r²SCAN run on tetragonal NbIr2Pt intermetallic (P4/mmm) finished: real part of the dielectric constant at a wavelength of 633 nm = 18, imaginary relative permittivity (2nk) at 633 nm = 43
r²SCAN run on tetragonal La4CuZn3 intermetallic (P4/mmm) finished: real part of the dielectric constant at a wavelength of 633 nm = -3.4, imaginary relative permittivity (2nk) at 633 nm = 20
r²SCAN run on orthorhombic CaZn2Ga3 intermetallic (Immm) finished: real part of the dielectric constant at a wavelength of 633 nm = -15, imaginary relative permittivity (2nk) at 633 nm = 27
r²SCAN run on tetragonal La2AgZn7 intermetallic (P-4m2) finished: real part of the dielectric constant at a wavelength of 633 nm = -8.7, imaginary relative permittivity (2nk) at 633 nm = 15